Computed values

We ran RPBE on r²SCAN geometries on K at an Cu site in a-Cu50Zr50 (mean over sites) (remark: not checked against measurements; a learned potential made the glass; some hops differ from the host atom's; only 1 site gave a value; sites were chosen for an easy hop of the host's atom) and found that its vacancy binding energy, Eb, with a neighbouring Cu vacancy (positive if attractive) is 0.03 eV.